Calculated properties

defect chalcopyrite CdGa2S4 [I-4], (211) surface | r²SCAN | surface energy γ: 0.58 J/m^2
KPt<sub>2</sub>(331) slab [#227] | r²SCAN | surface energy γ: 1.01 J/m^2
Th2Rh2Hg [P4/mbm], (100) surface | r²SCAN+rVV10 | surface energy γ: 1.54 J/m^2
AlHf<sub>4</sub>P(112) slab [#124] | r²SCAN | surface energy γ: 2.05 J/m^2
spinel LiTi2O4 [Fd-3m], (310) surface | r²SCAN | surface energy γ: 1.31 J/m^2
Ba3Ta4O12 [Im-3m], (310) surface | GGA-PBEsol | surface energy γ: 1.31 J/m^2
GeN<sub>2</sub>Sc<sub>3</sub>(10-10) slab [#194] | r²SCAN | surface energy γ: 1.38 J/m^2
Cu<sub>2</sub>Se<sub>3</sub>Ti(20-1) slab [#12] | r²SCAN | surface energy γ: 0.16 J/m^2
Li<sub>5</sub>NbO<sub>5</sub>(11-1) slab [#12] | r²SCAN | surface energy γ: 0.60 J/m^2
N<sub>2</sub>O<sub>3</sub>Ti<sub>3</sub>(010) slab [#63] | r²SCAN+rVV10 | surface energy γ: 1.17 J/m^2
ordered Mg<sub>0.5</sub>Zn<sub>0.5</sub>GeAs<sub>2</sub>(103) slab [#82] | r²SCAN+rVV10 (remark: may be polar) | surface energy γ: 0.87 J/m^2
NbMo3 [Fm-3m], (211) surface | r²SCAN+rVV10 | surface energy γ: 3.41 J/m^2
Ag<sub>2</sub>LaSb<sub>2</sub>(111) slab [#129] | r²SCAN+rVV10 | surface energy γ: 0.63 J/m^2
C<sub>3</sub>Ho<sub>2</sub>V<sub>2</sub>(31-1) slab [#12] | r²SCAN | surface energy γ: 1.52 J/m^2
pyrochlore Cd<sub>2</sub>O<sub>7</sub>Sb<sub>2</sub>(111) slab | r²SCAN (remark: may be polar) | surface energy γ: 1.60 J/m^2
Ba<sub>2</sub>Nb<sub>5</sub>O<sub>9</sub>(101) slab [#123] | r²SCAN | surface energy γ: 1.48 J/m^2